DFT results

Compound & Space group & System & Theory & Result \\
\hline
triclinic trizinc diantimonide (Zn$_{3}$Sb$_{2}$) & P$\bar{1}$ & (100) facet, 8.4 Å thick film & DFT-r2SCAN & surface energy σ 0.35 J/m^2 \\
BaMgAsF & P4/nmm & Ge substituting for As, 1 in 8 & DFT-r2SCAN & length of lattice vector a 4.387 Å; cell parameter along the c axis 9.712 Å; mean dopant-site bond length (CN = 4) 2.738 Å; ΔV$_{atom}$/V$_{atom}$ 0.642 % \\